First-principles data

According to r²SCAN, CaAl2As2 (space group R-3m) (carriers: electrons, per-atom: 0.1) has a Tc at 0.1 e/atom electron doping (r2SCAN) of 0.3 K, an anisotropic Tc at a doping of 0.1 electrons per atom (r2SCAN) of 0.3 K, an e-ph coupling parameter for 0.1 excess electrons per atom using the r²SCAN functional of 0.35 and an ω_log (r2SCAN, electron doping of 0.1 e/atom) of 16.1 meV.